Crystal & Space group & Functional & Result & experimental value \\
\hline
Sc$_4$SbTe$_3$ & P6$_3$/mmc, no. 194 & r²SCAN+rVV10 & density 5.61 g cm⁻³; energy above the convex hull of competing phases -3 meV per atom; atomization energy per atom 4.72 eV atom⁻¹; DOS at the Fermi level 0.49 per eV per atom & - \\
RbCuHfSe$_3$ & Cmcm, no. 63 & DFT-r2SCAN & density 6.19 g cm⁻³; energy above the convex hull of competing phases -60 meV per atom; atomization energy per atom 4.40 eV atom⁻¹ & - \\
Mn$_7$Pt$_9$ & I4/mmm, no. 139 & DFT-r2SCAN & density 15.01 g cm⁻³; energy above the convex hull of competing phases 4 meV per atom; atomization energy per atom 5.30 eV atom⁻¹; DOS at the Fermi level 0.31 per eV per atom & - \\
manganese tungstate & P2/c, No. 13 & r²SCAN+U & density 7.22 g cm⁻³; energy above the convex hull of competing phases -96 meV per atom & density = 7.228 g/cm³ (wolframite, 298 K, X-ray diffraction) \\
SrSn$_3$Se$_4$ & Pm$\bar{3}$m, no. 221 & DFT-r2SCAN & density 5.58 g cm⁻³; atomization energy per atom 3.61 eV atom⁻¹; DOS at the Fermi level 0.005 per eV per atom & - \\
Li$_4$Ba$_3$As$_4$ & Immm, no. 71 & r²SCAN+rVV10 & density 4.66 g cm⁻³; energy above the convex hull of competing phases -7 meV per atom; atomization energy per atom 3.44 eV atom⁻¹ & - \\
NaCu$_2$PSe$_4$ & I$\bar{4}$2m, no. 121 & DFT-r2SCAN & density 4.61 g cm⁻³; energy above the convex hull of competing phases 27 meV per atom; atomization energy per atom 3.22 eV atom⁻¹ & - \\
Sc$_4$Zn$_3$Ga & Im$\bar{3}$m, no. 229 & DFT-r2SCAN & density 5.00 g cm⁻³; energy above the convex hull of competing phases 0 meV per atom; atomization energy per atom 3.40 eV atom⁻¹; DOS at the Fermi level 0.75 per eV per atom & - \\
NaCaYMoO$_6$ & P2$_1$, no. 4 & DFT-r2SCAN & density 4.50 g cm⁻³; energy above the convex hull of competing phases 34 meV per atom; atomization energy per atom 5.86 eV atom⁻¹ & - \\
CrTaO4 & I41md & r²SCAN+rVV10 & density 7.62 g cm⁻³; energy above the convex hull of competing phases -18 meV per atom; atomization energy per atom 6.80 eV atom⁻¹ & - \\
B2 LiMg & - & r²SCAN+rVV10 & density 1.29 g cm⁻³; energy above the convex hull of competing phases -8 meV per atom; atomization energy per atom 1.77 eV atom⁻¹; DOS at the Fermi level 0.39 per eV per atom & - \\
Sb2TeBr & R-3m & r²SCAN+rVV10 & density 5.64 g cm⁻³; energy above the convex hull of competing phases 25 meV per atom; atomization energy per atom 2.66 eV atom⁻¹ & - \\